According to DFT (PBEsol), a (001) slab of NpS2 (P4/nmm, #129) (14.9 Å thick film) has a net magnetization of 1.17 μB per atom.

Experiment gives PtU (CrB type, Cmcm) a saturation moment per atom of 0.113 μB. At the PBEsol+SOC level, PtU (R-3m, #166) shows a net magnetization of 0.02 μB per atom.